Simulation summary

Compound & Symmetry & Method & Remark & Result \\
\hline
CuCrHfS4 & Imma & r2SCAN & - & elastic modulus c11 153 GPa; elastic modulus c12 53.0 GPa; elastic modulus c13 72.0 GPa; elastic modulus c22 166 GPa; elastic modulus c23 64.8 GPa; elastic modulus c33 132 GPa \\
BaRuGe2 & P21/m & r2SCAN & elastically unstable & elastic modulus c46 -3.7 GPa \\
OsGa2 & Fddd & r2SCAN & - & elastic modulus c11 368 GPa; elastic modulus c12 96.5 GPa; elastic modulus c13 148 GPa; elastic modulus c22 291 GPa; elastic modulus c23 142 GPa; elastic modulus c33 420 GPa \\
Ag2AlSbS4 & P1 & r2SCAN & - & elastic modulus c11 46.3 GPa; elastic modulus c12 43.0 GPa; elastic modulus c13 39.3 GPa; elastic modulus c22 68.4 GPa; elastic modulus c23 45.7 GPa; elastic modulus c33 73.2 GPa \\
ordered Zr0.5Ti0.5Au3 & C2/m & r2SCAN & - & elastic modulus c44 41.6 GPa; elastic modulus c55 36.6 GPa; elastic modulus c66 62.1 GPa; elastic modulus c15 -27.6 GPa; elastic modulus c25 10.3 GPa; elastic modulus c35 20.7 GPa \\
Sr2(Se2O5)(SeO3) & P-1 & r2SCAN & - & elastic modulus c24 3.3 GPa; elastic modulus c25 -4.3 GPa; elastic modulus c26 1.2 GPa; elastic modulus c34 2.2 GPa; elastic modulus c35 -2.3 GPa; elastic modulus c36 2.2 GPa \\
Cd4SiS6 & Cc & r2SCAN & - & elastic modulus c44 19.7 GPa; elastic modulus c55 18.3 GPa; elastic modulus c66 19.1 GPa; elastic modulus c15 -0.2 GPa; elastic modulus c25 0.7 GPa; elastic modulus c35 3.5 GPa \\
Y13Co2 & P-1 & r2SCAN & - & elastic modulus c44 27.1 GPa; elastic modulus c55 22.8 GPa; elastic modulus c66 22.7 GPa; elastic modulus c14 4.6 GPa; elastic modulus c15 -3.3 GPa; elastic modulus c16 4.1 GPa \\
Ca3AgZn3 & C2/m & r2SCAN & - & elastic modulus c11 55.2 GPa; elastic modulus c12 35.9 GPa; elastic modulus c13 33.7 GPa; elastic modulus c22 53.9 GPa; elastic modulus c23 35.0 GPa; elastic modulus c33 57.3 GPa \\
Ti2Rh2BiSb & Pm & r2SCAN & - & elastic modulus c44 53.9 GPa; elastic modulus c55 52.5 GPa; elastic modulus c66 52.7 GPa; elastic modulus c15 -0.1 GPa; elastic modulus c25 1.9 GPa; elastic modulus c35 -0.9 GPa \\
Ba4Mn3O7(BO3) & Amm2 & r²SCAN+U & - & elastic modulus c44 52.7 GPa; elastic modulus c55 64.2 GPa; elastic modulus c66 66.3 GPa \\
AlRuF6 & R-3 & r2SCAN & - & elastic modulus c11 94.9 GPa; elastic modulus c12 -8.7 GPa; elastic modulus c13 42.6 GPa; elastic modulus c33 124 GPa; elastic modulus c44 76.4 GPa; elastic modulus c14 -36.7 GPa \\
Sc3CuGa2 & P-3m1 & r2SCAN & - & elastic modulus c11 168 GPa; elastic modulus c12 60.6 GPa; elastic modulus c13 41.6 GPa; elastic modulus c33 181 GPa; elastic modulus c44 38.0 GPa; elastic modulus c14 -23.3 GPa \\
alpha-nickel molybdate & C2/m & r²SCAN+U & - & elastic modulus c44 41.1 GPa; elastic modulus c55 50.1 GPa; elastic modulus c66 70.2 GPa; elastic modulus c15 -7.8 GPa; elastic modulus c25 -1.6 GPa; elastic modulus c35 -26.2 GPa \\
Zr2TiNiPd3As4 & Pm & r2SCAN & - & elastic modulus c11 176 GPa; elastic modulus c12 102 GPa; elastic modulus c13 95.5 GPa; elastic modulus c22 207 GPa; elastic modulus c23 114 GPa; elastic modulus c33 242 GPa \\
Cu3Au2 & C2/m & r2SCAN & - & elastic modulus c11 188 GPa; elastic modulus c12 151 GPa; elastic modulus c13 127 GPa; elastic modulus c22 181 GPa; elastic modulus c23 146 GPa; elastic modulus c33 201 GPa \\